DFT results

Within r2SCAN meta-GGA, the (100) Ta3Ge surface [Pnma] is found to have a surface energy of 2.53 J m⁻².
Within r2SCAN+rVV10, the (0001) KGaAl2SnP4 surface [R3m] (remark: may be polar) is found to have a surface energy of 0.70 J m⁻².